Crystal	Symmetry	System	Functional	Remark	Result
scandium oxysulfide	P6<sub>3</sub>/mmc	electrons	r2SCAN + spin-orbit coupling	-	thermopower S with 1e+18 carriers/cm³ at 900 K -673 μV K⁻¹; thermopower S with 1e+19 carriers/cm³ at 900 K -475 μV K⁻¹; thermopower S with 1e+20 carriers/cm³ at 900 K -280 μV K⁻¹; thermopower S with 1e+21 carriers/cm³ at 900 K -110 μV K⁻¹
copper aluminum sulfide	P-4m2	holes	r2SCAN + spin-orbit coupling	-	thermopower S with 1e+18 carriers/cm³ at 900 K 786 μV K⁻¹; thermopower S with 1e+19 carriers/cm³ at 900 K 588 μV K⁻¹; thermopower S with 1e+20 carriers/cm³ at 900 K 392 μV K⁻¹; thermopower S with 1e+21 carriers/cm³ at 900 K 213 μV K⁻¹
YBiO<sub>4</sub>	P2/c	holes	r2SCAN + spin-orbit coupling	The undoped crystal's own electrons and holes change the coefficient by 10 μV/K or more up to 10¹⁸ per cm³ at 900 K, and the second set's often at heavier doping and lower temperature too. Those values hang on the gap, and on giving electrons and holes the same relaxation time. r2SCAN usually makes a gap too narrow. HSE06 gives these bands a gap of 2.20 eV	thermopower S with 1e+18 carriers/cm³ at 900 K 638 μV K⁻¹; thermopower S with 1e+19 carriers/cm³ at 900 K 615 μV K⁻¹; thermopower S with 1e+20 carriers/cm³ at 900 K 420 μV K⁻¹; thermopower S with 1e+21 carriers/cm³ at 900 K 231 μV K⁻¹
AgGe<sub>2</sub>As<sub>3</sub>	Cc	electrons	HSE06 + spin-orbit coupling	-	thermopower S with 1e+18 carriers/cm³ at 900 K -5 μV K⁻¹; thermopower S with 1e+19 carriers/cm³ at 900 K -16 μV K⁻¹; thermopower S with 1e+20 carriers/cm³ at 900 K -92 μV K⁻¹; thermopower S with 1e+21 carriers/cm³ at 900 K -58 μV K⁻¹
Bi<sub>3</sub>InTa<sub>4</sub>O<sub>16</sub>	P1	holes	HSE06 + spin-orbit coupling	-	thermopower S with 1e+18 carriers/cm³ at 900 K 733 μV K⁻¹; thermopower S with 1e+19 carriers/cm³ at 900 K 534 μV K⁻¹; thermopower S with 1e+20 carriers/cm³ at 900 K 335 μV K⁻¹; thermopower S with 1e+21 carriers/cm³ at 900 K 131 μV K⁻¹
Ag<sub>4</sub>CdGe<sub>2</sub>S<sub>7</sub>	Cc	electrons	HSE06 + spin-orbit coupling	-	thermopower S with 1e+18 carriers/cm³ at 900 K -435 μV K⁻¹; thermopower S with 1e+19 carriers/cm³ at 900 K -243 μV K⁻¹; thermopower S with 1e+20 carriers/cm³ at 900 K -89 μV K⁻¹
Cu<sub>2</sub>CdSnTe<sub>2</sub>S<sub>2</sub>	Fmm2	electrons	HSE06 + spin-orbit coupling	-	thermopower S with 1e+18 carriers/cm³ at 900 K -262 μV K⁻¹; thermopower S with 1e+19 carriers/cm³ at 900 K -281 μV K⁻¹; thermopower S with 1e+20 carriers/cm³ at 900 K -132 μV K⁻¹
Sb2S3	C2/m	electrons	HSE06 + spin-orbit coupling	-	thermopower S with 1e+18 carriers/cm³ at 900 K -626 μV K⁻¹; thermopower S with 1e+19 carriers/cm³ at 900 K -428 μV K⁻¹; thermopower S with 1e+20 carriers/cm³ at 900 K -233 μV K⁻¹; thermopower S with 1e+21 carriers/cm³ at 900 K -64 μV K⁻¹